At the PBEsol (partly with r2SCAN force constants) + T-matrix and Boltzmann transport level, aluminum-site carbon in alpha-aluminum(III) oxide (R-3c, No. 167) (defects of charge -1 at 1×10²⁰ cm⁻³, no scattering by free electrons or holes, mean over crystal directions) (remark: the same calculation in r2SCAN missed its lab check on dopants that give free carriers; the defect's scattering is probably a little low) shows a lattice thermal conductivity at 300 K (free paths limited by boundaries to 20 nm) of 10.2 W/(m K), a lattice thermal conductivity at 300 K (free paths limited by boundaries to 100 nm) of 15.9 W/(m K) and a lattice thermal conductivity at 300 K (free paths limited by boundaries to 1000 nm) of 23.3 W/(m K). At the PBEsol (partly with r2SCAN force constants) + T-matrix and Boltzmann transport level, oxygen-site carbon in alpha-gallium sesquioxide (charge state -1, 1 unpaired electron, free-carrier scattering neglected, defect concentration 1×10²⁰ cm⁻³, directionally averaged) (remark: the same calculation in r2SCAN missed its lab check on dopants that give free carriers; the defect's scattering is probably a little low; leaves out scattering by the defect's spin or reorientation; the change in the bonds probably reaches beyond the atoms calculated) shows a lattice thermal conductivity at 300 K (with only the defect's force-constant change) of 14.4 W/(m K). According to r2SCAN + T-matrix and Boltzmann transport, Sr on Si's site in zinc-blende GeSi (F-43m) (ordered model, neutral, Sr relaxed off the site, like an interstitial beside a vacancy) (remark: this method missed its lab check; rough, as it's largely extrapolated to long waves; rough, as its electronic state depends on the k-points; the real, disordered material conducts heat much less well; rough, as an atom is too loosely held to be harmonic; sensitive to a small gap between the defect's levels) has a lattice thermal conductivity at 300 K (1e21 defects/cm³) of 8.21 W/(m K). According to r2SCAN + T-matrix and Boltzmann transport, indium-site molybdenum in bixbyite diindium trioxide (In site with C2 point symmetry, q = +2, N_unpaired = 1, no scattering by free carriers, 1×10²⁰ defects per cm³) (remark: this method missed its lab check on dopants that give free carriers; the defect's scattering is probably a little low; leaves out scattering by the defect's spin or reorientation) has a lattice thermal conductivity at 300 K (free paths limited by boundaries to 20 nm) of 3.45 W/(m K), a lattice thermal conductivity at 300 K (free paths limited by boundaries to 100 nm) of 5.68 W/(m K) and a lattice thermal conductivity at 300 K (free paths limited by boundaries to 1000 nm) of 9.61 W/(m K). At the HSE06 (partly with r2SCAN force constants) + T-matrix and Boltzmann transport level, silicon-site lead in β-trisilicon tetranitride (isotropic average, with 1e20 neutral defects per cm³) (remark: the same calculation in r2SCAN missed its lab check; this method makes the pure crystal's conductivity far too high) shows a lattice thermal conductivity at 300 K (with only the defect's mass change) of 65.1 W/(m K) and a lattice thermal conductivity at 300 K (with only the defect's force-constant change) of 101 W/(m K). According to HSE06 (partly with r2SCAN force constants) + T-matrix and Boltzmann transport, F on Se's site in zinc-blende ZnSe (F-43m) (charge +1, F relaxed off the site, no free-carrier scattering, 1e20 defects/cm³) (remark: the same calculation in r2SCAN missed its lab check on dopants that give free carriers; the defect's scattering is probably a little low) has a lattice thermal conductivity at 300 K (with only the defect's force-constant change) of 8.67 W/(m K). According to r2SCAN + T-matrix and Boltzmann transport, gallium-site copper in GaSb (gallium(III) antimonide) (defect charge -2, concentration 1e20 cm⁻³, carrier-phonon scattering not included) (remark: this method missed its lab check on dopants that give free carriers; the defect's scattering is probably a little low) has a lattice thermal conductivity at 300 K (free paths limited by boundaries to 20 nm) of 4.19 W/(m K), a lattice thermal conductivity at 300 K (free paths limited by boundaries to 100 nm) of 9.61 W/(m K) and a lattice thermal conductivity at 300 K (free paths limited by boundaries to 1000 nm) of 19.6 W/(m K). According to r2SCAN + T-matrix and Boltzmann transport, the nickel interstitial in B3 aluminum monophosphide (with 1 × 10²⁰ cm⁻³ of charge-neutral defects) (remark: this method missed its lab check; rough, as an atom is too loosely held to be harmonic) has a lattice thermal conductivity at 300 K (with only the defect's force-constant change, as if it had no mass) of 71.1 W/(m K). At the PBEsol (partly with r2SCAN force constants) + T-matrix and Boltzmann transport level, Se on O's site in monoclinic HfO2 (P21/c) (threefold O site, neutral, Se relaxed off the site, 1e20 defects/cm³, averaged over directions) (remark: the same calculation in r2SCAN missed its lab check; the host's anharmonic force constants fit less well than usual) shows a lattice thermal conductivity at 300 K (with only the defect's mass change) of 12.6 W/(m K) and a lattice thermal conductivity at 300 K (with only the defect's force-constant change) of 10.7 W/(m K). According to HSE06 (partly with r2SCAN force constants) + T-matrix and Boltzmann transport, interstitial B in diamond-cubic Ge (Fd-3m) (charge -1, no free-carrier scattering) (remark: the same calculation in r2SCAN missed its lab check on dopants that give free carriers; rough, as its electronic state depends on the k-points) has a lattice thermal conductivity at 300 K (1e17 defects/cm³) of 66.3 W/(m K), a lattice thermal conductivity at 300 K (1e18 defects/cm³) of 65.0 W/(m K), a lattice thermal conductivity at 300 K (1e19 defects/cm³) of 55.8 W/(m K), a lattice thermal conductivity at 300 K (1e20 defects/cm³) of 31.4 W/(m K) and a lattice thermal conductivity at 300 K (1e21 defects/cm³) of 11.0 W/(m K). At the HSE06 (partly with r2SCAN force constants) + T-matrix and Boltzmann transport level, Cr on Sn's site in rutile SnO2 (P42/mnm) (neutral, 2 unpaired electrons, averaged over directions) (remark: the same calculation in r2SCAN missed its lab check; leaves out scattering by the defect's spin or reorientation) shows a lattice thermal conductivity at 300 K (1e17 defects/cm³) of 47.7 W/(m K), a lattice thermal conductivity at 300 K (1e18 defects/cm³) of 47.6 W/(m K), a lattice thermal conductivity at 300 K (1e19 defects/cm³) of 46.7 W/(m K), a lattice thermal conductivity at 300 K (1e20 defects/cm³) of 40.2 W/(m K) and a lattice thermal conductivity at 300 K (1e21 defects/cm³) of 22.0 W/(m K). At the r2SCAN + T-matrix and Boltzmann transport level, aluminum-site cobalt in AlN (aluminium nitride) (defects of charge +2 at 1×10²⁰ cm⁻³, no scattering by free electrons or holes, mean over crystal directions) (remark: this method missed its lab check on dopants that give free carriers; the defect's scattering is probably a little low) shows a lattice thermal conductivity at 300 K (with only the defect's force-constant change) of 248 W/(m K).